{"formula": "interstitial hydrogen near the interface of a pseudomorphic Si₀.₅Ge₀.₅ layer on Si(001)", "case": "z = 8.1 Å into Si₀.₅Ge₀.₅ from interface 1, at charge +1 1 Ge and 1 Si neighbours, at charge -1 1 Si neighbours", "xc": "HSE", "remark": "one site in one model; one charge is only metastable; this method missed its lab check", "vertical charge transition level above the Si₀.₅Ge₀.₅ VBM (charge 0 → -1) [eV]": 0.09, "ionic relaxation energy in charge state -1 after a vertical transition from charge state 0 [eV]": 0.14, "ΔQ = (Σ mi ΔR_i²)^½ between charge states 0 and -1 [amu^½ Å]": 2.1}